Calculated properties

disordered RuO$_{2}$/Ru(0001) with 3.8 OH nm⁻², a stand-in for ruthenium's native oxide, reaction SiMe3(NMe2) → C5H14NSi* + H* (by C-H scission; SiMe3(NMe2) = (dimethylamino)trimethylsilane), lateral cell area: 1.57 nm² / RPBE//r²SCAN+rVV10 (remark: r2SCAN+rVV10 missed its lab check on barriers; includes a change of the surface's moments; includes a rearrangement of the surface; its electronic state is in doubt; one patch of a glass that a learned potential made) / E$_{a}$ from the adsorbed state: 0.64 eV
β-Si$_{3}$N$_{4}$(0001), surface coverage 6.0 NH$_{2}$ nm⁻² and 6.0 NH nm⁻², reaction N-H* + ZrCl4 → N-ZrCl3* + HCl (first ligand exchange), 1.50 nm² slab cell / RPBE//r²SCAN+rVV10 (remark: r2SCAN+rVV10 missed its lab check on barriers; a higher saddle may lie on the way; other bonds change too) / activation barrier from the adsorbed state: 1.35 eV / overall energy barrier including desorption (largest rise from any state to a later one): 1.35 eV
hydrogen-terminated germanium (110) with one Ge-H bond per top-layer atom, etch step (*Ge)(*GeH)2GeH + H2O(g) → (*GeH)2GeH(OH) + *GeH (H2O breaking the Ge-Ge back bond), periodic slab with a lateral area of 1.36 nm² / rev-vdW-DF2//r²SCAN+rVV10 (remark: r2SCAN+rVV10 missed its lab check on barriers; a higher saddle may lie on the way; the saddle covers only a later part of the step) / energy barrier from the adsorbed reactants to the transition state: 1.24 eV / ΔE$_{TS}$ vs. isolated reactants: 1.10 eV / overall activation barrier ΔE‡ (largest uphill difference between any state and a subsequent one): 1.24 eV
amorphous SiO$_{2}$ with 4.1 OH/nm², reaction O-H* + Ru(EtCp)2 → O-Ru(EtCp)* + EtCpH (Ru(EtCp)2 = bis(ethylcyclopentadienyl)ruthenium) at a full inhibitor layer of CF3COOH (bound by CF3COOH + OH* → C2O2F3* + H2O; 3.4 per nm²), lateral cell area: 1.45 nm² / optB88-vdW//r²SCAN+rVV10 (remark: not checked against measurements; a higher saddle may lie on the way; crowded by its periodic images; from a constrained structure, not a true saddle; one patch of a glass that a learned potential made; the slab has a lower form) / E$_{a}$ from the adsorbed state: 3.40 eV
Ru(0001) with its terrace covered by 8.9 O per nm², etch step *RuO + *O → RuO2(g) (the Ru is an adatom, and takes O from the terrace), lateral cell area of 1.01 nm² / rev-vdW-DF2//r²SCAN+rVV10 (remark: not checked against measurements) / barrier height: 0.48 eV / backward barrier from the adsorbed product state: 0.77 eV
Si(110) terminated by one H atom per outermost Si atom, reaction Si-H* + SiMe3(NMe2) → Si-SiMe3* + HNMe2 (ligand exchange on a hydrogen-ended surface), 1.25 nm² slab cell / HSE06-D3(BJ)//r²SCAN+rVV10 (remark: not checked against measurements) / activation barrier from the adsorbed state: 1.55 eV / energy of the transition state above the separated reactants: 1.04 eV / backward barrier from the adsorbed products: 1.26 eV / overall energy barrier including desorption (largest rise from any state to a later one): 1.55 eV
otherwise adsorbate-free AlN(10$\bar{1}$0) surface, reaction In(CH3)3(g) + NH2* → NH(In(CH3)2)* + CH4(g) (exchange with a surface group; the two bonds swap partners) at a surface Al atom, adjacent N-H group, surface supercell of 1.23 nm² / rev-vdW-DF2//r²SCAN+rVV10 (remark: not checked against measurements; the reference surface relaxed to a lower form; the surface rearranged as it relaxed) / activation barrier from the adsorbed state: 1.69 eV / energy of the transition state above the separated reactants: -0.40 eV
clean (111) surface of copper, reaction EtOH → OEt* + H* (by O-H scission; EtOH = ethanol), lateral cell area: 0.88 nm² / r²SCAN+rVV10 (remark: this method missed its lab check on barriers) / E$_{a}$ from the adsorbed state: 1.13 eV / saddle-point energy relative to the isolated reactants: 0.48 eV
a-Al$_{2}$O$_{3}$ substrate with 7.2 OH per nm² after the Ru(DMBD)(CO)$_{3}$ precursor has reacted to give surface-bound Ru(DMBD)(CO)$_{2}$ and free CO, reaction Ru(dmbd)(CO)2* + H2 → Ru(dmbd)(CO)2(H2) (which leaves the surface), lateral cell area: 1.11 nm² / optB88-vdW//r²SCAN+rVV10 (remark: not checked against measurements; one patch of a glass that a learned potential made; the slab has a lower form) / E$_{a}$ from the adsorbed state: 0.74 eV / saddle-point energy relative to the isolated reactants: 0.60 eV / reaction energy to the adsorbed products, relative to the separated reactants: 0.21 eV / ΔE, separated reactants → separated products: 1.11 eV / reaction energy for desorption of the gaseous product: 0.90 eV
TiN (100), bare, reaction C6H6N* + H2O → aniline + OH* at a full inhibitor layer of aniline (bound by aniline → C6H6N* + ½ H2; 4.5 per nm²), lateral cell area: 1.78 nm² / r²SCAN+rVV10 (remark: this method missed its lab check on layers' densities and losses) / E$_{a}$ from the adsorbed state: 0.16 eV / saddle-point energy relative to the isolated reactants: -1.15 eV / reaction energy to the adsorbed products, relative to the separated reactants: -1.43 eV / ΔE, separated reactants → separated products: 0.30 eV / ΔE$_{rxn}$ (separated reactants → separated products, surface annealed): 0.02 eV / reaction energy for desorption of the gaseous product: 1.73 eV
H-covered GaN(0001), strained by +1.5% in its plane, reaction H* + H* → H2(g) (recombinative desorption) at two neighbouring top atoms (Ga-H and Ga-H), three-quarters of the surface atoms H-terminated, A = 1.08 nm² per cell / r²SCAN+rVV10 (remark: this method missed its lab check on barriers) / forward activation energy: 2.51 eV / backward barrier from the adsorbed products: 0.35 eV
hydroxylated ($\bar{1}$11) surface of monoclinic HfO$_{2}$, bearing 2.3 terminal and 2.3 bridging OH groups per square nanometre, reaction O-Hf(C5H5)(NMe2)2* + O3 → O-Hf(NMe2)2(C5H5O3)* (oxidant's insertion; following O-H* + HfCp(NMe2)3 → O-Hf(C5H5)(NMe2)2* + HNMe2; the grafted Hf is bonded to two O of the surface), 1.31 nm² slab cell / RPBE//r²SCAN+rVV10 (remark: not checked against measurements; a barrierless path may exist; one determinant describes ozone poorly) / activation barrier from the adsorbed state: 0.45 eV / energy of the transition state above the separated reactants: 0.43 eV / backward reaction barrier: 0.82 eV
monolayer h-BN, reaction HfCl4 → HfCl3* + Cl* (dissociative adsorption), periodic cell with a 1.35 nm² cross section / RPBE//r²SCAN+rVV10 (remark: r2SCAN+rVV10 missed its lab check on barriers; the saddle may be that of another motion) / E$_{a}$ (from the adsorbed state): 3.26 eV / ΔE$_{TS}$ (vs. separated reactants): 3.52 eV / ΔE‡_rev: 0.19 eV / overall ΔE‡ (greatest rise from any state to any that follows it): 3.52 eV
clean Si(001)-2×1, with one C atom just under the site, reaction Si2H6(g) → Si2H5* + H* (dissociative adsorption) at the two atoms of one dimer (bare Si and bare Si), 2.36 nm² cell / HSE06-D3(BJ)//r²SCAN+rVV10 (remark: r2SCAN+rVV10 missed its lab check on barriers) / activation barrier from the adsorbed state: 0.16 eV / energy of the transition state above the separated reactants: -0.63 eV / backward reaction barrier: 2.09 eV / E$_{a}$,overall (largest energy increase from any state to a later one): 0.16 eV
SrTiO$_{3}$ (amorphous), reaction Ti-O + H2O → Ti-OH + H-O of one molecule with one Ti-O bond, single representative site, bond length 1.78 Å, nearest neighbors 4 O for the attacked Ti and 1 Ti and 3 Sr for the leaving O, whose other bonds lie at 99°, 108° and 133° to the breaking bond / r²SCAN on r²SCAN+rVV10 geometries (remark: barely checked against measurements; a learned potential made the glass; other bonds change too; probably about 0.2 eV too low, to judge by coupled cluster on molecules; the search is unsure in glasses with a metal; includes the molecule's move from another atom, where it may react more easily; the attacked bond doesn't fully break) / transition-state energy above the molecule's lowest state beside the bond: 1.21 eV
fluorinated wurtzite ZnO(10-10), with 11.9 F per nm², ligand transfer F* + SnCl4 → Cl* + SnFCl3, which hands Cl to a top Zn atom (originally bonded to 4 F and 1 O), 1.34 nm² cell / HSE06-D3(BJ)//r²SCAN+rVV10 (remark: r2SCAN+rVV10 missed its lab check on barriers; a higher saddle may lie on the way; much of the barrier may be the way back from a partly reacted state; the surface is metastable, as it has a lower form) / intrinsic activation energy (relative to the adsorbed reactant): 0.56 eV / ΔE$_{TS}$ (relative to the separated reactants): -0.36 eV / backward barrier from the adsorbed product state: 0.85 eV / overall barrier including desorption (largest rise from any state to a later one): 0.95 eV